Computed values

* SiCl adsorbed on the W (110) facet: rev-vdW-DF2 (remark: some starts fell apart, so it may be short-lived) shortest Si-W distance (adsorbate Si, surface W) 2.46 Å, Si–Cl bond length in the adsorbate 2.07 Å